Simulation summary

A freestanding 1.68 nm thick membrane with (100) surface orientation, made of PtSi (platinum silicide) (space group Pnma) (slab of 24 atomic layers cleaved to leave Si 0.96 Å above the underlying Pt plane on each face) was studied in DFT-r2SCAN (remark: not checked against measurements), where its energy ΔE above the bulk crystalline phase (T = 0 K) equals 0.176 eV per atom and its surface excess energy based on nominal area at 0 K equals 1.57 J m-2.
A freestanding 1.83 nm thick membrane with (112) surface orientation, made of Al3Ti (titanium trialuminide) (space group I4/mmm) (TiAl3-type structure, 8-atomic-layer film) was studied in DFT-r2SCAN (remark: not checked against measurements; magnetic here, unlike the bulk, perhaps spuriously), where its energy ΔE above the bulk crystalline phase (T = 0 K) equals 0.173 eV per atom and its surface excess energy based on nominal area at 0 K equals 1.62 J m-2.
Within DFT-r2SCAN, a freestanding 5.06 nm thick membrane with (110) surface orientation, made of NiAl (nickel monoaluminide) (space group Pm-3m) (thickness of 25 atomic planes) (remark: not checked against measurements) is found to have an energy ΔE above the bulk crystalline phase (T = 0 K) of 0.052 eV per atom and a surface excess energy based on nominal area at 0 K of 1.78 J m-2.
A freestanding 0.68 nm thick membrane with (100) surface orientation, made of HfN (hafnium nitride) (space group Fm-3m) (thickness of 3 atomic planes) was studied in DFT-r2SCAN (remark: not checked against measurements), where its energy ΔE above the bulk crystalline phase (T = 0 K) equals 0.348 eV per atom and its surface excess energy based on nominal area at 0 K equals 1.65 J m-2.
Within PBEsol on rescaled r²SCAN geometries, a freestanding 0.44 nm thick membrane with (10-10) surface orientation, made of Pt2Al3 (space group P-3m1) (4 atomic planes, top and bottom surfaces terminated by aluminum) (remark: not checked against measurements) is found to have an excess energy with respect to bulk at 0 K with metallic aluminum as the reference for surplus atoms of 0.639 eV per atom and a surface energy per nominal area at 0 K (excess atoms referenced to Al metal) of 1.41 J m-2.
Within RPBE on rescaled r²SCAN geometries, a freestanding 0.45 nm thick membrane with (0001) surface orientation, made of Re (rhenium) (space group P63/mmc) (thickness of 2 atomic planes) (remark: not checked against measurements) is found to have an energy ΔE above the bulk crystalline phase (T = 0 K) of 0.997 eV per atom and a surface excess energy based on nominal area at 0 K of 2.38 J m-2.
Within PBEsol on rescaled r²SCAN geometries, a freestanding 3.01 nm thick membrane with (11-20) surface orientation, made of Os (osmium) (space group P63/mmc) (thickness of 22 atomic planes) (remark: not checked against measurements) is found to have an energy ΔE above the bulk crystalline phase (T = 0 K) of 0.266 eV per atom and a surface excess energy based on nominal area at 0 K of 4.61 J m-2.
Within PBEsol on rescaled r²SCAN geometries, a free-standing 0.65 nm diameter [110] nanowire of Ta2Si (space group I4/mcm) (18 atoms per repeat, as Ta12Si6) (remark: not checked against measurements) is found to have an energy ΔE above the bulk crystalline phase (T = 0 K) of 1.879 eV per atom and a surface excess energy based on nominal area at 0 K of 3.07 J m-2.
A free-standing wire, 0.59 nm across and running along [100], of ZrSi2 (zirconium disilicide) (space group Cmcm) (6-atom Zr2Si4 repeat unit) was studied in PBEsol on rescaled r²SCAN geometries (remark: not checked against measurements), where its energy ΔE above the bulk crystalline phase (T = 0 K) equals 1.555 eV per atom and its surface excess energy based on nominal area at 0 K equals 2.23 J m-2.
A free-standing wire, 0.61 nm across and running along [110], of Ni (nickel) (space group Fm-3m) (7 atoms/cell) was studied in r²SCAN on rescaled PBEsol geometries (remark: not checked against measurements), where its energy ΔE above the bulk crystalline phase (T = 0 K) equals 1.112 eV per atom and its surface excess energy based on nominal area at 0 K equals 2.61 J m-2.
Within DFT-r2SCAN, a free-standing 0.63 nm diameter [110] nanowire of Os2Al3 (space group I4/mmm) (10 atoms per repeat, as Al6Os4) (remark: not checked against measurements; magnetic here, unlike the bulk, perhaps spuriously) is found to have an energy ΔE above the bulk crystalline phase (T = 0 K) of 1.373 eV per atom and a surface excess energy based on nominal area at 0 K of 2.53 J m-2.
A free-standing wire, 0.47 nm across and running along [110], of AuAl2 (purple plague) (space group Fm-3m) (4-atom Al3Au repeat unit) was studied in PBEsol on rescaled r²SCAN geometries (remark: not checked against measurements; partly reconstructed from the ideal cut), where its excess energy with respect to bulk at 0 K with metallic aluminum as the reference for surplus atoms equals 1.326 eV per atom and its surface energy per nominal area at 0 K (excess atoms referenced to Al metal) equals 1.37 J m-2.